formula, symmetry, theory, D_calc [g/cc], energy relative to competing phases [meV/atom], cohesive energy per atom [eV/atom]
PtBaTe2, Cmcm, r2SCAN+rVV10, 7.33, 188, 4.39
PdK2Se2, C2/m, r2SCAN+rVV10, 4.03, 44, 3.34